With r2SCAN ΔSCF on r2SCAN+rVV10 geometries, we obtain for a C atom (bonded to H and 2 C, and to Ru of the surface; one of 4 alike) of intact adsorbed NiCp2 on pristine Ru(0001) (coverage 0.99 per nm²) (remark: not checked against measurements; partly dissociated, with a bond stretched by over 18%) a C 1s BE shift from C with 4 bonded H neighbors in CH4 vapor (WF of the adsorbate-free surface added) of -1.92 eV, a C 1s binding-energy shift excluding final-state relaxation, with the pre-adsorption surface work function added (reference: C bonded to 4 H in gas-phase CH4) of 2.32 eV and a final-state (FS) term of the C 1s CLS (ref. C bound to 4 H in CH4 gas, adsorbate-free surface WF added) of -4.24 eV.